DFT results

DFT-LDA run on TiSi3O8 (space group #10) finished: calculated smallest direct gap = 1.055 eV
OFR2 run on ZnMg2S2Se (space group #107) finished: calculated smallest direct gap = 1.800 eV
M05-2X run on SiSn (space group I-4) finished: calculated smallest direct gap = 3.345 eV
PBEsol+D3(BJ) run on C10H4F2O2Te (space group Pnma) finished: calculated smallest direct gap = 2.750 eV